Computed values

amorphous InGaZnO4 of low density (5.24 g/cm³), In atom (neighbours O at 2.00, 2.06, 2.11 and 2.14 Å; nearest metal Zn at 2.91 Å; 2.48 Å from the defect) at an O vacancy (charge +1; the missing O was bonded to 2 In and 1 Zn; nearest metals Zn at 1.9 Å, In at 2.3 Å, In at 2.5 Å, Ga at 3.1 Å and Ga at 3.8 Å) by r2SCAN (remark: not checked against measurements; a learned potential made the glass; this method's Ga and In couplings were 30 to 70% too small in two measured radicals; the isotropic part lacks core polarization; this form is never the stable one in HSE06) -> Fermi contact term for ¹¹⁵In 86.0 MHz, ¹¹⁵In hyperfine interaction along the principal axis of weakest coupling 82.0 MHz, A_mid(¹¹⁵In) (hyperfine principal value of intermediate magnitude) 83.0 MHz, largest-magnitude eigenvalue of the In-115 hyperfine matrix 93.0 MHz